compound & symmetry & observed & functional & G-modulus [GPa] & Young modulus [GPa] \\
\hline
K$_{3}$Co$_{12}$Ge$_{2}$As$_{34}$ & C2/m & - & r2SCAN meta-GGA & 96 & 226 \\
LiTi5N6 & C2/m & - & r2SCAN meta-GGA & 199 & 478 \\
ScTi$_{3}$C$_{3}$N & R3m & - & r2SCAN meta-GGA & 182 & 439 \\
V2O5 & C2/m & - & r²SCAN+rVV10 & 40 & 102 \\
CsLaRu$_{4}$As$_{4}$ & P4/mmm & - & DFT (PBEsol) & 41 & 103 \\
VP$_{2}$O$_{6}$ & C2/c & - & r2SCAN meta-GGA & 56 & 139 \\
TiGe3O8 & P21/c & - & r2SCAN meta-GGA & 139 & 352 \\
Hf2ZrNi2 & C2/m & - & r2SCAN meta-GGA & 41 & 112 \\
TiMoC$_{2}$ & R3m & - & r2SCAN meta-GGA & 219 & 532 \\
Y$_{2}$O$_{2}$(O$_{2}$) & C2/m & - & r²SCAN+rVV10 & 45 & 123 \\
K$_{3}$Zr$_{8}$O$_{8}$N$_{4}$ & P-3m1 & - & r2SCAN meta-GGA & 70 & 176 \\
BaCuSb & P6$_{3}$/mmc & - & r2SCAN meta-GGA & 32 & 80 \\
B$_{7}$O$_{2}$N$_{5}$F$_{2}$ & P2$_{1}$/m & - & r²SCAN+rVV10 & 29 & 74 \\
Zr$_{3}$Nb$_{2}$Ga$_{3}$ & P6$_{3}$/mcm & - & r2SCAN meta-GGA & 81 & 203 \\
HfZr$_{3}$CN$_{3}$ & Pm-3m & - & r2SCAN meta-GGA & 175 & 429 \\
Zn$_{2}$Si$_{3}$O$_{8}$ & P4$_{3}$32 & - & r2SCAN meta-GGA & 86 & 225 \\
LiPaO$_{3}$ & Cmcm & - & r2SCAN meta-GGA & 65 & 169 \\
CaPbBi2Mn4Al2O16 & Pm & - & r²SCAN+rVV10 & 53 & 137 \\
Fe$_{3}$B$_{4}$ & Immm & - & r2SCAN meta-GGA & 163 & 405 \\
Cu & Fm-3m & shear modulus 44 GPa (fcc), Young's modulus 117 GPa (hard temper) & r2SCAN meta-GGA & 58 & 155 \\
Bi$_{2}$MgSe$_{4}$ & Imma & - & r2SCAN meta-GGA & 27 & 67 \\
GdAs31Te16Se32 & Cm & - & r²SCAN+rVV10 & 18 & 43 \\
Ni$_{6}$Mo$_{2}$Sb$_{2}$O$_{17}$ & R32 & - & r²SCAN+U+rVV10 & 48 & 123 \\
Sc$_{5}$As$_{4}$Se & R3m & - & r2SCAN meta-GGA & 61 & 148 \\
LiNbSiO5 & Cmme & - & DFT (PBEsol) & 59 & 149 \\
CsSc3Te4 & R-3m & - & r2SCAN meta-GGA & 24 & 60 \\
InPO4 & I41/amd & - & r2SCAN meta-GGA & 67 & 177 \\
Na2MgPd2 & I4/mmm & - & r2SCAN meta-GGA & 13 & 34 \\
Sr5Ta6O20 & P-1 & - & r²SCAN+rVV10 & 71 & 177 \\
Li$_{4}$Pt$_{7}$As$_{6}$ & Im-3m & - & r2SCAN meta-GGA & 47 & 126 \\
Ta$_{8}$CsB$_{2}$Te$_{8}$ & P4/m & - & r2SCAN meta-GGA & 13.3 & 34.5 \\
K$_{13}$Sc$_{24}$S$_{40}$ & R-3m & - & r²SCAN+rVV10 & 33 & 83 \\